Calculations on the reaction O-H* + Hf(MeCp)2Me(OMe) → O-Hf(MeCp)2Me* + MeOH (Hf(MeCp)2Me(OMe) = methoxo(methyl)bis(methylcyclopentadienyl)hafnium) on OH-terminated 4H-SiC(0001) (one OH per surface Si atom) (A = 0.98 nm² per cell) with r2SCAN+rVV10 (remark: not checked against measurements; on the hexagonally stacked one of this polytype's two terraces; the gaseous product is hardly bound there) yield an adsorbed-product state energy with respect to the isolated reactants of 0.76 eV. Calculations on the reaction Ru(acac)2(CO)2 → RuC12H14O6* (in which the surface's Si-N bond parts; Ru(acac)2(CO)2 = bis(acetylacetonato)dicarbonylruthenium) on a-Si$_3$N$_4$ with 4.3 NH$_2$/nm² and 4.3 NH/nm² (A = 2.33 nm² per cell) with r2SCAN+rVV10 (remark: not checked against measurements; its edge-sharing tetrahedra may be unusually reactive; one patch of a glass that a learned potential made; the slab has a lower form) yield an adsorbed-product state energy with respect to the isolated reactants of -0.84 eV. Calculations on the reaction Ru(tmm)(CO)3 → Ru(tmm)(CO)2* + CO* (Ru(tmm)(CO)3 = tricarbonyl(trimethylenemethane)ruthenium) at a full inhibitor layer of butylsilane (bound by SiH3(nBu) → SiC4H11* + ½ H2; 5.6 per nm²), less one molecule per cell, on bare TiN(100) surface (A = 1.78 nm² per cell) with rev-vdW-DF2//r2SCAN+rVV10 (remark: not checked against measurements) yield an adsorbed-product state energy with respect to the isolated reactants of 1.32 eV. Calculations on the reaction [C4H9S]* + MoCl5 → Cl* + [C4H9S]MoCl4 at a full inhibitor layer of butanethiol (bound by BuSH + NH2* → C4H9S* + NH3; 3.4 per nm²), less one molecule per cell, on NH$_2$- and H-passivated Si(100)-(2×1) with one of each on every dimer and the NH$_2$ groups lined up on a single side of the row (A = 1.18 nm² per cell) with rev-vdW-DF2//r2SCAN+rVV10 (remark: not checked against measurements) yield an adsorbed-product state energy with respect to the isolated reactants of -1.29 eV and an overall energy change of reaction from isolated reactants to isolated products of -0.35 eV. With rev-vdW-DF2//r2SCAN+rVV10, we obtain for the reaction C8H18O3P* + H2 → OctPO3H2 + H* at a full inhibitor layer of octylphosphonic acid (bound by OctPO3H2 → PC8H18O3* + ½ H2; 5.4 per nm²) on bare Cu(111) (1.48 nm² cell) (remark: r2SCAN+rVV10 missed its lab check on layers' densities and losses) an adsorbed-product state energy with respect to the isolated reactants of 0.38 eV. Calculations on the reaction Ru(EtCp)2 → C14H17Ru* + H* (by C-H scission, and then H2O leaves to the gas; Ru(EtCp)2 = bis(ethylcyclopentadienyl)ruthenium) at a full inhibitor layer of (dimethylamino)trimethylsilane (bound by SiMe3(NMe2) + H* → SiC3H9* + C2H7N; 2.8 per nm²) on wurtzite CoO(0001) with 5.7 bridging OH per nm² (a model of cobalt's native oxide) (1.40 nm² cell) with optB88-vdW//r2SCAN+rVV10 (remark: not checked against measurements; this method nearly closes the oxide's gap) yield an adsorbed-product state energy with respect to the isolated reactants of 1.10 eV and an overall energy change of reaction from isolated reactants to isolated products of 1.93 eV. Calculations on the reaction [C4H9S]* + Mo(C6H6)2 → [C4H9S]Mo(C6H6)* + C6H6 at a full inhibitor layer of butanethiol (bound by BuSH → C4H9S* + ½ H2; 6.1 per nm²), less one molecule per cell, on clean W(110) (A = 1.48 nm² per cell) with optB88-vdW//r2SCAN+rVV10 (remark: not checked against measurements; a spectator ligand has slipped on or left its metal; a structure isn't fully relaxed; the reference layer relaxed to a lower form) yield an adsorbed-product state energy with respect to the isolated reactants of 0.57 eV. Calculations on the reaction C7H15F3NSi* → CH2* + C6H13F3NSi* at a full inhibitor layer of (dimethylamino)dimethyl(3,3,3-trifluoropropyl)silane (bound by SiMe2(C2H4CF3)(NMe2) → SiC7H15NF3* + ½ H2; 1.9 per nm²) on clean Ru(0001) (A = 1.57 nm² per cell) with optB88-vdW//r2SCAN+rVV10 (remark: r2SCAN+rVV10 missed its lab check on layers' densities and losses; the products may lie far above their lowest places) yield a reaction energy with products adsorbed of -0.14 eV. Calculations on the reaction [CHO2]* + Hf(NMe2)4 → NMe2* + [CHO2]Hf(NMe2)3* (Hf(NMe2)4 = tetrakis(dimethylamido)hafnium) at a full inhibitor layer of HCOOH (bound by HCOOH + OH* → CHO2* + H2O; 6.7 per nm²), less one molecule per cell, on amorphous HfO2 with 6.7 OH per nm² (1.19 nm² cell) with rev-vdW-DF2//r2SCAN+rVV10 (remark: not checked against measurements; one patch of a glass that a learned potential made) yield an adsorbed-product state energy with respect to the isolated reactants of -1.50 eV. With optB88-vdW//r2SCAN+rVV10, we obtain for the reaction [C2H3O2]* + RuCpEt(CO)2 → [C2H3O2]Ru(C5H5)Et(CO)* + CO (RuCpEt(CO)2 = dicarbonyl(cyclopentadienyl)(ethyl)ruthenium) at a full inhibitor layer of acetic acid (bound by AcOH + OH* → C2H3O2* + H2O; 3.4 per nm²) on a-SiO$_2$ with a surface OH coverage of 4.1 per nm² (A = 1.45 nm² per cell) (remark: not checked against measurements; one patch of a glass that a learned potential made; the slab has a lower form) an adsorbed-product state energy with respect to the isolated reactants of 0.79 eV and an overall energy change of reaction from isolated reactants to isolated products of 1.07 eV. With rev-vdW-DF2//r2SCAN+rVV10, we obtain for the reaction MoCl5 → MoCl4* + Cl* at a full inhibitor layer of (dimethylamino)trimethylsilane (bound by SiMe3(NMe2) → SiC3H9* + C2H6N*; 1.1 per nm²) on (2×1) oxygen-covered Mo(110) surface (½ ML in threefold sites) (A = 1.82 nm² per cell) (remark: not checked against measurements; other bonds change too; the inhibitors move aside, over an unknown barrier) an adsorbed-product state energy with respect to the isolated reactants of -2.99 eV. Calculations on the reaction Ru(EtCp)2 → C14H17Ru* + H* (by C-H scission, on the surface's metal atoms; Ru(EtCp)2 = bis(ethylcyclopentadienyl)ruthenium) at a full inhibitor layer of (dimethylamino)trimethylsilane (bound by SiMe3(NMe2) → SiC5H14N* + ½ H2; 2.0 per nm²) on bare tetragonal W2N(001), of the β-Mo2N type (1.46 nm² cell) with r2SCAN+rVV10 (remark: not checked against measurements; its electronic state is in doubt; the slab has a lower form) yield an adsorbed-product state energy with respect to the isolated reactants of -0.05 eV.